Crystal; Space group; System; Functional; Remark; Result
Si27C18O45H54 model of organosilicate glass (SiCOH) with a methyl-to-silicon ratio of 2:3; -; one Cl2 molecule, lowest-energy interstitial site of one cell, centre 2.29 Å from the nearest pristine host atom, shortest contact with the host Cl···O 2.71 Å; rev-vdW-DF2 on r2SCAN+rVV10 geometries; "not checked against measurements; the glass is a bond-switching model; for the intact gas, which may also react with the glass"; solution energy E_sol (gas-phase reference, negative = bound) -0.42 eV
aluminum interstitial in amorphous Na2Si2O5; -; q = 0, average of the lowest-energy sites of the cells; PBEsol on r2SCAN geometries; "not checked against measurements; a learned potential made the glass; charge or spin leaves the guest in some cells"; "insertion energy relative to bulk Al 0.52 eV; solution energy (atomic Al reference) -3.29 eV"
amorphous carbon-doped silicon oxide (SiCOH) with a methyl/Si molar ratio of unity (represented by Si22C22O33H66); -; one He atom, lowest-energy interstitial site of one cell, centre 2.59 Å from the nearest pristine host atom, shortest contact with the host He···H 2.62 Å; PBE0-D3(BJ) on r2SCAN+rVV10 geometries; "not checked against measurements; the glass is a bond-switching model"; solution energy E_sol (gas-phase reference, negative = bound) -0.04 eV
AlTiN2; I4_1/amd, tetragonal; F bound to the Ti vacancy, F next to 2 Ti and 5 N and 1 Al, one Al atom moved from its own site to a site of Ti, including the vacancy's formation, F taken from HF with release of H2, removed Ti referred to the pure element; PBEsol on rescaled r2SCAN geometries; not checked against measurements; "dissolution energy neglecting zero-point vibrations 6.35 eV; solution energy including r2SCAN zero-point energy 6.31 eV"